Within r2SCAN, orthorhombic Sr₃InGaSn₂ (Imm2, No. 44) is found to have a 5s-projected electron count per In site in the occupied bands of 1.2, an In 5s-band center vs. E_F (occupied states) of -6.10 eV, a 5p-projected electron count per In site in the occupied bands of 2.6, an In 5p-band center vs. E_F (occupied states) of -2.52 eV, a 4s-projected electron count per Ga site in the occupied bands of 1.2 and a Ga 4s-band center vs. E_F (occupied states) of -6.73 eV.

Within r²SCAN+rVV10, hexagonal Ca₃In₅Br₁₂ (P6̄2m, No. 189) is found to have a 5s-projected electron count per In site in the occupied bands of 1.8, an In 5s-band center vs. E_F (occupied states) of -2.72 eV, a 5p-projected electron count per In site in the occupied bands of 0.9, a 4p-projected electron count per Br site in the occupied bands of 5.5 and a Br 4p-band center vs. E_F (occupied states) of -2.72 eV.

orthorhombic PtInGa (Pnma, No. 62) was studied in r2SCAN, where its 5d-projected electron count per Pt site in the occupied bands equals 9.0, its Pt 5d-band center vs. E_F (occupied states) equals -3.72 eV, its 5s-projected electron count per In site in the occupied bands equals 1.0, its In 5s-band center vs. E_F (occupied states) equals -6.16 eV, its 5p-projected electron count per In site in the occupied bands equals 1.9 and its In 5p-band center vs. E_F (occupied states) equals -3.88 eV.

Within r2SCAN, orthorhombic La₃SiO₂N₃ (Fmm2, No. 42) is found to have a 5d-projected electron count per La site in the occupied bands of 1.3, an occupied La 5d band centre relative to the VBM of -3.12 eV, a 4f-projected electron count per La site in the occupied bands of 0.2, an occupied La 4f band centre relative to the VBM of -2.27 eV, a 3p-projected electron count per Si site in the occupied bands of 1.0 and an occupied Si 3p band centre relative to the VBM of -4.20 eV.

Within r2SCAN, tetragonal Pd₄Pt₄Sb (I4/mmm, No. 139) is found to have a 4d-projected electron count per Pd site in the occupied bands of 9.3, a Pd 4d-band center vs. E_F (occupied states) of -2.84 eV, a 5d-projected electron count per Pt site in the occupied bands of 9.0, a Pt 5d-band center vs. E_F (occupied states) of -3.11 eV, a 5s-projected electron count per Sb site in the occupied bands of 1.5 and a Sb 5s-band center vs. E_F (occupied states) of -10.44 eV.

Within r²SCAN+U, tetragonal BaSr₄Fe₅O₁₅ (P4/mmm, No. 123) is found to have a 5p-projected electron count per Ba site in the occupied bands of 5.9, a Ba 5p-band center vs. E_F (occupied states) of -10.16 eV, a 3d-projected electron count per Fe site in the occupied bands of 5.6, a Fe 3d-band center vs. E_F (occupied states) of -6.03 eV, a 2p-projected electron count per O site in the occupied bands of 5.1 and an O 2p-band center vs. E_F (occupied states) of -2.51 eV.

tetragonal Fe₈As (I4/mmm, No. 139) was studied in r2SCAN, where its 3d-projected electron count per Fe site in the occupied bands equals 6.8, its Fe 3d-band center vs. E_F (occupied states) equals -2.65 eV, its 4s-projected electron count per As site in the occupied bands equals 1.7, its As 4s-band center vs. E_F (occupied states) equals -12.66 eV, its 4p-projected electron count per As site in the occupied bands equals 4.0 and its As 4p-band center vs. E_F (occupied states) equals -5.47 eV.

tetragonal Ba₂Au₄Ge₃Bi (P4̄m2, No. 115) was studied in r2SCAN, where its 5p-projected electron count per Ba site in the occupied bands equals 6.0, its Ba 5p-band center vs. E_F (occupied states) equals -13.56 eV, its 5d-projected electron count per Au site in the occupied bands equals 9.7, its Au 5d-band center vs. E_F (occupied states) equals -4.76 eV, its 4s-projected electron count per Ge site in the occupied bands equals 1.7 and its Ge 4s-band center vs. E_F (occupied states) equals -8.27 eV.

cubic Be₃Mn₄Ge₃O₁₂S (P4̄3n, No. 218) was studied in r²SCAN+U, where its 2p-projected electron count per O site in the occupied bands equals 5.1, its occupied O 2p band centre relative to the VBM equals -3.40 eV, its 3p-projected electron count per S site in the occupied bands equals 5.2 and its occupied S 3p band centre relative to the VBM equals -1.87 eV.

Within r²SCAN+rVV10, tetragonal Sr₈Bi₅S (I4̄, No. 82) is found to have a 6s-projected electron count per Bi site in the occupied bands of 1.8, a Bi 6s-band center vs. E_F (occupied states) of -9.71 eV, a 6p-projected electron count per Bi site in the occupied bands of 4.8, a Bi 6p-band center vs. E_F (occupied states) of -1.09 eV, a 3p-projected electron count per S site in the occupied bands of 5.4 and a S 3p-band center vs. E_F (occupied states) of -2.80 eV.

Within r2SCAN, NiRuSb6 (C2/m) is found to have a 5p-projected electron count per Sb site in the occupied bands of 3.2 and a Sb 5p-band center vs. E_F (occupied states) of -3.03 eV.

Within r²SCAN+rVV10, tetragonal NaTlCl₄ (I4₁/a, No. 88) is found to have a 6s-projected electron count per Tl site in the occupied bands of 1.0, an occupied Tl 6s band centre relative to the VBM of -5.70 eV, a 6p-projected electron count per Tl site in the occupied bands of 1.3, a 3p-projected electron count per Cl site in the occupied bands of 5.5 and an occupied Cl 3p band centre relative to the VBM of -1.14 eV.

Within r2SCAN, orthorhombic La₂Ni₃Zn (Fmmm, No. 69) is found to have a 3d-projected electron count per Zn site in the occupied bands of 9.9 and a Zn 3d-band center vs. E_F (occupied states) of -7.50 eV.

tetragonal YIrP (I4₁md, No. 109) was studied in r2SCAN, where its 4d-projected electron count per Y site in the occupied bands equals 2.0, its Y 4d-band center vs. E_F (occupied states) equals -3.05 eV, its 5d-projected electron count per Ir site in the occupied bands equals 8.1, its Ir 5d-band center vs. E_F (occupied states) equals -3.07 eV, its 3p-projected electron count per P site in the occupied bands equals 3.7 and its P 3p-band center vs. E_F (occupied states) equals -4.48 eV.

Within r2SCAN, Zr2NiPdAg2In2 (P-4m2) is found to have a 4d-projected electron count per Zr site in the occupied bands of 3.1, a Zr 4d-band center vs. E_F (occupied states) of -2.25 eV, a 3d-projected electron count per Ni site in the occupied bands of 8.9, a Ni 3d-band center vs. E_F (occupied states) of -1.63 eV, a 4d-projected electron count per Pd site in the occupied bands of 9.3 and a Pd 4d-band center vs. E_F (occupied states) of -3.29 eV.

Within r2SCAN, V3MnPd12 (P4/mmm) is found to have a 3d-projected electron count per V site in the occupied bands of 3.6, a V 3d-band center vs. E_F (occupied states) of -2.01 eV, a 3d-projected electron count per Mn site in the occupied bands of 5.4, a Mn 3d-band center vs. E_F (occupied states) of -3.05 eV, a 4d-projected electron count per Pd site in the occupied bands of 9.3 and a Pd 4d-band center vs. E_F (occupied states) of -3.02 eV.